Computed values

Calculations on RbTbS2(10-14) grown on rhombohedral BaTiO3(11-20) with r²SCAN+rVV10 with HSE06 band edges (remark: 4f levels left out) yield a valence offset (film less substrate) of 2.30 eV and a conduction offset (film less substrate) of 1.76 eV. Calculations on In0.0625Al0.4375Ga0.5N/AlN on AlN(0001) with HSE06 + SOC (remark: this method failed a lab check: barrier for holes) yield a hole barrier from the first layer into the second of 0.568 eV. With r2SCAN, we obtain for the La-Sc-Bi compound LaSc26Bi13 in P4mm, No. 99 a work of adhesion to MgO(001) by r2SCAN of 0.54 J/m². With r²SCAN+rVV10, we obtain for niobium nitride (Nb3N2) in Pbcn, No. 60 a shear modulus of 106 GPa and a Young's modulus of 282 GPa.